First-principles data

* intermetallic Ni2CuAl(110) surface (space group Pmmm, orthorhombic), film 10.3 angstroms in thickness: optPBE-vdW calculated bandgap 0.00 eV
* Ti2Ta2CoRu3Al8 (space group Fmm2, orthorhombic): r²SCAN density of states within about 0.4 eV of the Fermi energy 0.618 states/eV per atom, formation energy referenced to the P4mm phases of TiTaCo2Al4 and TiTaRu2Al4 11.98 meV atom⁻¹
* USi3 (uranium silicide) (space group Pm-3m, cubic), U-site Lu, 1-in-8 replacement: TM substitution energy 0.59 eV
* FeCo4 (space group P-6m2), Ni substituting for Fe, 25% Ni: GGA-PBEsol density of states within about 0.4 eV of the Fermi energy 1.223 states/eV per atom, spin polarization near the Fermi level -24.62 %, M_tot per cell 31.15 Bohr magnetons, largest local spin magnetic moment μ_spin 2.207 Bohr magnetons
* Pt3PdTe8 (platinum palladium telluride) (space group C2/m, monoclinic): rev-vdW-DF2 density of states within about 0.4 eV of the Fermi energy 0.401 states/eV per atom
* theta-TaN, Ta-site Rh, 1-in-18 replacement: HSE substitution energy 3.90 eV
* GeTe, two-dimensional (2D) nanosheet: sX-LDA calculated maximum bandgap in the neighbourhood of the Fermi energy 0.746 eV, calculated HOMO-LUMO energy gap ΔEHL 0.746 eV
* SrCa5S6 (strontium calcium sulfide) (space group C2/m, monoclinic), (010) face, film 6.0 angstroms in thickness: r2SCAN+D3(BJ)-ATM CBM depth below vacuum 2.47 eV